revTPSS run on monoclinic Ge3 Si1 Ti1 W1 (space group C2) finished: reflectance at 589 nm = 55.36 %, n(589 nm) = 4.183, imaginary part of the refractive index at 589 nm = 3.258, n(193 nm) = 1.828, imaginary part of the refractive index at 193 nm = 3.630
PBEsol run on orthorhombic C1 Cr2 Lu2 Si2 (space group Fmmm) finished: atomic volume = 14.8 Å³ per atom
r2SCAN run on Au5Cu4Ga2 (space group C2/m), (100) surface, 12.8 Å film (remark: doubtful: it includes the strain energy of another functional's geometry) finished: γ_surf = 1.12 J/m²
r2SCAN+rVV10 run on Ni3Pb2S2 (space group R-3m), neutral S vacancy, 28-atom cell finished: calculated E_LUMO − E_HOMO = 0.000 eV
HSEsol run on tetragonal Al8 Ga1 In3 Y4 (space group I4/mmm) finished: atomic volume = 19.9 Å³ per atom
PBEsol run on monoclinic Cu12 Sr1 (space group C2/m), neutral vacancy on the Cu sublattice (10-fold site), 26-atom cell finished: DOS near EF (about ±0.4 eV) = 0.332 states/eV per atom
r2SCAN run on CrSbSe (space group P213) finished: directionally averaged hole effective mass (harmonic mean) = 0.530 m₀, maximum site-projected spin moment = 3.160 μ_B
HSE06 run on triclinic Co1 W1 (space group P-1) finished: DOS near EF (about ±0.4 eV) = 0.623 states/eV per atom
r2SCAN run on orthorhombic As2 Ba1 Cd1 Sr1 (space group Cmc21) finished: calculated band-gap energy = 0.97 eV
LDA (VWN) run on rhombohedral I6 Na2 Pt1 (space group R-3), two-dimensional (2D) nanosheet, 2 layers finished: calculated min. direct gap = 1.278 eV
r2SCAN run on cubic K2 O6 Ta1 Zr1 (space group Fm-3m), substitutional Hf on the Zr site, 1 in 4 finished: a-axis length = 8.166 Å, ⟨d⟩ from the doped site to its 6 NNs = 2.088 Å, lattice volume change on a per-atom basis = -0.300 %
LDA run on NaCl-type InSe (001) surface, 14.5 Å film finished: calculated band-gap energy = 0.00 eV [experiment: bulk InSe (γ): band gap 1.25 eV (direct, bulk)]
WC run on monoclinic Au5 In1 (space group P2/m) finished: DOS near EF (about ±0.2 eV) = 0.286 states/eV per atom
HLE17 run on tetragonal Al3 Fe1 Mn2 (space group P4/mmm) finished: DOS near EF (about ±0.2 eV) = 0.728 states/eV per atom, DOS spin polarization near EF = -57.64 %, maximum site-projected spin moment = 3.303 μ_B
PET-OMat-S (machine-learned potential) run on tetragonal As2 Cd1 (space group I4122), substitutional In on the As site, 1 in 16 finished: substitutional energy = 0.99 eV
PET-MAD-S 1.6 (machine-learned potential) run on rhombohedral Cu6 Pt1 (space group R-3m) finished: single-crystal elastic constant C11 = 241.6 GPa, single-crystal elastic constant C12 = 113.4 GPa, single-crystal elastic constant C13 = 87.77 GPa, single-crystal elastic constant C33 = 275.3 GPa, single-crystal elastic constant C44 = 25.70 GPa